Calculated properties

amorphous multicomponent oxide with In, Ga and Zn cations in a mole ratio of 2:1:3, O atom (bonded to 1 In and 3 Zn; 2.55 Å from the defect) at interstitial H (charge -1; as a hydroxyl; nearest metals Zn at 2.1 Å, Zn at 2.3 Å, Zn at 2.4 Å, In at 2.5 Å and In at 2.7 Å)
functional: LAK on r²SCAN geometries
remark: such values missed their lab check; a learned potential made the glass; the structure isn't a minimum in HSE06; metals trap two of the electrons, and in HSE06 such forms are almost never as stable as charge +1; includes a lasting rearrangement of the glass; the sign means little, as η is near 1
¹⁷O QCC (C_Q): -3.26 MHz

amorphous In-Ga-Zn oxide (In:Ga:Zn = 1:4:1), O atom (bonded to 2 Ga and 1 Zn; to 3 Ga without the defect; 2.52 Å from the defect) at interstitial H (charge -1; as a hydroxyl; nearest metals Ga at 2.4 Å, Ga at 2.4 Å, Ga at 2.5 Å, In at 2.6 Å and Ga at 2.8 Å)
functional: LAK on r²SCAN geometries
remark: such values missed their lab check; a learned potential made the glass; metals trap two of the electrons, and in HSE06 such forms are almost never as stable as charge +1; includes a lasting rearrangement of the glass
¹⁷O QCC (C_Q): 3.96 MHz